First-principles data

| compound | case | functional | remark | ruthenium 3d5/2 core-electron binding energy shift (ΔCEBE) from the same level in the substrate [eV] |
|---|---|---|---|---|
| bare RuAl(110) | surface Ru atom (bonded to 6 Al and 4 Ru, and to 2 Si of the adsorbate; 0.1 Å above the adsorbate-free surface's top heavy atom) beside reacted Si2Cl6 (split into Cl3Si2 (on Ru) and 3 × Cl (on Al and Ru)), coverage 1.00 per nm² | RPBE ΔSCF on r²SCAN+rVV10 geometries | its lab check passed, but had no case like this; other products may be lower | 0.64 |